We ran r²SCAN on HSE06 geometries on the Na-H pair (Na_Mg–H_i) in B1 magnesium oxide (charge -1, spin 1/2, about C3v symmetry, nucleus: Mg with 6 O at 1.98 to 2.12 Å, 3.53 Å from the atom with the most spin, mean of 3 alike) (remark: this charge is never the stable one) and found that its magnesium-25 quadrupole coupling constant eQV_zz/h is -7.42 MHz and its atomic spin population (Voronoi partitioning) is 0.003 electrons.